Formula  Case  Method  Remark  Indium-115 quadrupolar coupling C_Q [MHz]  Asymmetry parameter η of the electric field gradient tensor
a-In-Zn-O (cation ratio In:Zn = 5:1)  In atom (bonded to 5 O at 2.07 to 2.20 Å), defect-free, quenched sample 3  r²SCAN  such values missed their lab check, which had only other elements; a learned potential made the glass; the sign means little, as η is near 1  -130  0.90